DFT results

1. Ag2Ba6IrPt (R3, No. 146): r2SCAN meta-GGA ω_p 2.05 eV, v_F,rms 2.96 ×10⁵ m/s, bulk resistivity × electron mean free path 37.8 ×10⁻¹⁶ Ω m², minimum plasma frequency 2.03 eV, largest principal value of ω_p 2.10 eV, ρλ along the most favorable axis 36.6 ×10⁻¹⁶ Ω m²
2. Cu2NiPd2 (C2/m, No. 12): r2SCAN meta-GGA ω_p 4.94 eV, v_F,rms 4.63 ×10⁵ m/s, bulk resistivity × electron mean free path 11.8 ×10⁻¹⁶ Ω m², minimum plasma frequency 4.67 eV, largest principal value of ω_p 5.19 eV, ρλ along the most favorable axis 10.7 ×10⁻¹⁶ Ω m²
3. Cl6PuV (C2/m, No. 12): r2SCAN+U+rVV10 ω_p 0.41 eV, v_F,rms 0.62 ×10⁵ m/s, bulk resistivity × electron mean free path 204 ×10⁻¹⁶ Ω m², minimum plasma frequency 0.08 eV, largest principal value of ω_p 0.60 eV, ρλ along the most favorable axis 98.3 ×10⁻¹⁶ Ω m²
4. Al2CoRu (Fm-3m, No. 225): r2SCAN meta-GGA ω_p 5.21 eV, v_F,rms 6.90 ×10⁵ m/s, bulk resistivity × electron mean free path 12.9 ×10⁻¹⁶ Ω m²
5. Au3RhZn6 (P2_1/m, No. 11): r2SCAN meta-GGA ω_p 5.55 eV, v_F,rms 8.20 ×10⁵ m/s, bulk resistivity × electron mean free path 14.1 ×10⁻¹⁶ Ω m², minimum plasma frequency 4.53 eV, largest principal value of ω_p 6.15 eV, ρλ along the most favorable axis 12.2 ×10⁻¹⁶ Ω m²
6. wurtzite indium bismuthide: r2SCAN+rVV10 ω_p 0.43 eV, v_F,rms 3.51 ×10⁵ m/s, minimum plasma frequency 0.22 eV, largest principal value of ω_p 0.50 eV, ρλ along the most favorable axis 891 ×10⁻¹⁶ Ω m²
7. Hf10Ga3Sb3 (P-62m): r2SCAN meta-GGA ω_p 2.57 eV, v_F,rms 3.48 ×10⁵ m/s, bulk resistivity × electron mean free path 27.3 ×10⁻¹⁶ Ω m², minimum plasma frequency 2.23 eV, largest principal value of ω_p 3.14 eV, ρλ along the most favorable axis 19.2 ×10⁻¹⁶ Ω m²
8. As4La2NiPt3 (P-4m2, No. 115): r2SCAN meta-GGA ω_p 3.66 eV, v_F,rms 6.02 ×10⁵ m/s, bulk resistivity × electron mean free path 22.8 ×10⁻¹⁶ Ω m², minimum plasma frequency 2.22 eV, largest principal value of ω_p 4.20 eV, ρλ along the most favorable axis 17.2 ×10⁻¹⁶ Ω m²